Calculated properties

Task: estimate the mBEEF result for TiPtRhZn (space group I-4m2) (on the lattice of TiPtNiZn).
Answer: DOS near EF (about ±0.2 eV) 0.383 states/eV per atom and Fermi velocity averaged over the Fermi surface 6.046 10⁵ m/s

Q: What does PBEsol+SOC give for Ti2VSi2Ge (space group Cmmm)?
A: The DOS near EF (about ±0.2 eV) is 0.633 states/eV per atom.

Task: estimate the GGA-PBEsol result for FeCrV4 (space group No. 123).
Answer: DOS near EF (about ±0.2 eV) 0.672 states/eV per atom, shear modulus (VRH average) 75.92 GPa, E_VRH 205.5 GPa, single-crystal elastic constant C11 388.2 GPa, single-crystal elastic constant C12 172.7 GPa and single-crystal elastic constant C13 148.4 GPa

Q: What does GGA-PBEsol give for GaYH6 (space group No. 166) (in the YRhH6 lattice)?
A: The DOS near EF (about ±0.2 eV) is 0.108 states/eV per atom.